Simulation summary

We ran DFT-LDA on a neutral Zn monovacancy (next to 1 S, 1 Se and 2 Te) in monoclinic Zn6S3Se2Te (Cm) (vs. pure elements, 36 atoms/cell) (remark: doubtful: it includes the strain energy of another functional's geometry) and found that its defect formation enthalpy ΔHf is 2.3 eV.

When neutral antisite Zr on the Mg sublattice in orthorhombic MgZr3N (Pmmm) (vs. pure elements, 30 atoms/cell) is calculated with DFT (r2SCAN), the defect formation enthalpy ΔHf is 0.5 eV.

When a neutral Sc monovacancy (site 1 of 5) in monoclinic Sc7AlN8 (P2/m) (vs. pure elements, 32 atoms/cell) is calculated with DFT (r2SCAN), the defect formation enthalpy ΔHf is 10.0 eV.

We ran DFT (PBEsol) on a neutral N monovacancy (site 2 of 6) in orthorhombic YSc4AlN6 (Pmm2) (vs. pure elements, 48 atoms/cell) and found that its defect formation enthalpy ΔHf is 2.6 eV.

We ran hybrid DFT (HSE06) on neutral antisite Ca on the Zn sublattice in tetragonal CaZnGa3 (I-4m2) (vs. pure elements, 25 atoms/cell) (remark: doubtful: it includes the strain energy of another functional's geometry) and found that its defect formation enthalpy ΔHf is 1.3 eV.

We ran PET-OMat-S (machine-learned potential) on a neutral S vacancy (site 1 of 4) in Hf3Zr2S8Te2 (P-3m1) (45-atom cell, from the pure elements) (remark: doubtful: it includes the strain energy of another functional's geometry) and found that its defect formation enthalpy ΔHf is 3.1 eV.

When a neutral Sn monovacancy in hexagonal Hf5AgSn3 (P63/mcm) (vs. pure elements, 36 atoms/cell) is calculated with DFT (PBEsol), the defect formation enthalpy ΔHf is 2.3 eV.

When a neutral Sb monovacancy (site 2 of 2) in tetragonal AgAu2InSb2 (P-4m2) (vs. pure elements, 24 atoms/cell) is calculated with DFT (r2SCAN), the defect formation enthalpy ΔHf is 0.8 eV.

When neutral antisite As on the In sublattice (next to 4 Sb) in monoclinic InAlAsSb (Cm) (vs. pure elements, 32 atoms/cell) is calculated with DFT (PBEsol), the defect formation enthalpy ΔHf is 1.0 eV.

We ran DFT (PBEsol) on a neutral Cd monovacancy (site 1 of 2) in rhombohedral Mg2Cd2S3Te (R3m) (vs. pure elements, 32 atoms/cell) and found that its defect formation enthalpy ΔHf is 3.4 eV.

We ran DFT (PBEsol) on neutral antisite Ti on the Co sublattice in hexagonal Ti3Co2Al3 (P-62m) (vs. pure elements, 24 atoms/cell) and found that its defect formation enthalpy ΔHf is 2.3 eV.

When a neutral native O interstitial in monoclinic La4YLuO9 (Cm) (vs. pure elements, 30 atoms/cell) is calculated with BLYP (remark: doubtful: it includes the strain energy of another functional's geometry), the defect formation enthalpy ΔHf is 1.4 eV.

When a neutral In vacancy in InGaAl2N4 (I-42m) (40-atom cell, from the pure elements) is calculated with AM05 (remark: doubtful: it includes the strain energy of another functional's geometry), the defect formation enthalpy ΔHf is 6.1 eV.

When a neutral S monovacancy (site 1 of 4) in orthorhombic TaNb2WS8 (Imm2) (vs. pure elements, 24 atoms/cell) is calculated with MS-B86bl (remark: doubtful: it includes the strain energy of another functional's geometry), the defect formation enthalpy ΔHf is 2.9 eV.

When a neutral Rh vacancy (site 2 of 2) in MgRh2Ni (I-4m2) (32-atom cell, from the pure elements) is calculated with DFT (r2SCAN), the defect formation enthalpy ΔHf is 1.4 eV.

When a neutral Fe monovacancy (site 2 of 3) in tetragonal Ti4Fe3Pd (P4/mmm) (vs. pure elements, 32 atoms/cell) is calculated with DFT (PBEsol), the defect formation enthalpy ΔHf is 1.4 eV.

We ran SevenNet-0 (machine-learned potential) on neutral antisite Ga on the Rh sublattice (site 3 of 3) in monoclinic Y6Rh5Ga (C2/m) (vs. pure elements, 24 atoms/cell) and found that its defect formation enthalpy ΔHf is 0.3 eV.

When neutral antisite Si on the Ag sublattice in tetragonal BaMg2AgSi (I4mm) (vs. pure elements, 25 atoms/cell) is calculated with DFT (PBEsol), the defect formation enthalpy ΔHf is -0.4 eV.

When neutral antisite Al on the P sublattice (next to 3 Al and 1 Ga) in monoclinic GaAl3P3As (Pm) (vs. pure elements, 32 atoms/cell) is calculated with DFT (PBEsol), the defect formation enthalpy ΔHf is 3.8 eV.

We ran DFT (PBEsol) on neutral antisite Ga on the P sublattice in trigonal Ga3AlPAs3 (P3m1) (vs. pure elements, 32 atoms/cell) (remark: doubtful) and found that its defect formation enthalpy ΔHf is 2.0 eV.

We ran DFT (PBEsol) on a neutral B-on-N antisite in Y2CoNiB2N2 (P-4m2) (32-atom cell, from the pure elements) and found that its defect formation enthalpy ΔHf is 3.8 eV.

When a neutral Co monovacancy in tetragonal MgCoNi2N (P4/mmm) (vs. pure elements, 30 atoms/cell) is calculated with DFT (r2SCAN), the defect formation enthalpy ΔHf is 0.6 eV.

We ran vdW-DF-C09 on a neutral S monovacancy in rhombohedral CaCu3S3 (R-3) (vs. pure elements, 28 atoms/cell) (remark: doubtful: it includes the strain energy of another functional's geometry) and found that its defect formation enthalpy ΔHf is 2.6 eV.

We ran DFT (r2SCAN) on a neutral interstitial O atom in orthorhombic Ag14GaGe (Amm2) (vs. pure elements, 32 atoms/cell) and found that its defect formation enthalpy ΔHf is -1.2 eV.